Task: estimate the DFT (PBEsol) result for Nb$_3$Mo$_3$PtAl [Pmm2] ((100) biaxial strain, ε = -2.25%).
Answer: longest center-to-vertex distance in the Nb coordination polyhedron 3.098 Å and strain perpendicular to the (100) plane 1.438 %

Task: estimate the DFT (PBE) result for ordered Hf$_{0.25}$Ti$_{0.75}$O$_2$ [C2/m].
Answer: minimum first-shell coordination distance d$_{min}$ of Ti 1.955 Å and longest center-to-vertex distance in the Ti coordination polyhedron 2.044 Å

Task: estimate the MEAM (force field) result for MnFe2Co [P2/m].
Answer: atomic volume 12 A^3/atom

Q: What does DFT-LDA give for PtAgCuAl [Pmmm] (remark: doubtful: it includes the strain energy of another functional's geometry)?
A: The heat of formation is -0.4 eV atom⁻¹.

Q: What does SevenNet-0 (machine-learned potential) give for wurtzite MgO?
A: The elastic tensor component C$_{44}$ is 49.46 GPa, the Poisson's ratio ν$_H$ in the Hill approximation is 0.324, the polycrystalline longitudinal sound velocity is 7.811 km/s, the shear sound speed (polycrystalline) is 3.989 km/s and the elastic-constant Debye temperature T$_D$ is 577.3 K.
Experimentally, MgO (Fm-3m) has a Poisson's ratio of 0.183 (300 K, isotropic average from single-crystal constants), a transverse speed of sound of 5.76 km/s (293 K) and a Debye temperature of 946 K (limit as T approaches 0 K). Experimentally, MgO (rock salt, Fm-3m) has a longitudinal speed of sound of 9.67 km/s (300 K, Hill average of single-crystal constants, ultrasonic pulse).

Q: What does DFT (PBEsol) give for ZnSiO$_3$ [Pnma]?
A: The conduction-band effective mass is 0.31 m0.

Task: estimate the PET-OMat-S (machine-learned potential) result for ZrSiC$_2$ [P3m1] (remark: without LO-TO splitting).
Answer: ω$_{max}$(Γ) 778 cm⁻¹

Task: estimate the r2SCAN meta-GGA result for a sheet of H$_2$FeO$_2$ (strained +0.5% along both in-plane axes) (remark: without LO-TO splitting).
Answer: ω$_{max}$(Γ) 3851 cm⁻¹

Q: What does revPBE give for InNa7O4 [C2/m]?
A: The density of states within about 0.4 eV of the Fermi energy is 0.198 states/eV per atom.

Task: estimate the HSEsol result for SrMnSbF [P4/nmm].
Answer: net spin moment 0.0 Bohr magnetons per atom

Q: What does DFT (PBEsol) give for Ce2TiAlO6 [P4/mmm]?
A: The spin polarisation in the vicinity of the Fermi level is 97.80 % and the maximum site-projected spin moment is 1.042 Bohr magnetons.

Q: What does PET-OMat-S (machine-learned potential) give for Cr2CoPd [P4/mmm]?
A: The elastic tensor component C$_{44}$ is 150.3 GPa, the Poisson's ratio ν$_H$ in the Hill approximation is 0.249, the polycrystalline longitudinal sound velocity is 6.025 km/s, the shear sound speed (polycrystalline) is 3.481 km/s and the elastic-constant Debye temperature T$_D$ is 500.4 K.